Computed values

Crystal, Space group, Case, Method, Result
Ca₂HFCl₂, "P-4m2, no. 115", -, HSE06+D3(BJ), c44 38.54 GPa; Poisson's ratio (Voigt–Reuss–Hill average) 0.260; longitudinal acoustic velocity (polycrystalline average) 5.884 km/s; vt (polycrystal) 3.351 km/s; Debye temperature from elastic constants 437.4 K
Mn₂ZnC, "P6₃/mmc, no. 194", "neutral point defect Mn_{Zn}, 32-atom host supercell", DFT-HSE06, DOS within ~0.4 eV of EF 0.288 states/eV per atom; electron spin polarization in an energy window around EF -11.55 %; net magnetic moment of the simulation cell (spin only) 48.19 μB
In4GaPAs4, Cm, -, DFT-HSE06, atomic volume 27 Å^3/atom
Bi2Sb4Se4Te5, Cm, -, PET-OMAD-S+D3(BJ) (machine-learned potential), bulk modulus K 47 GPa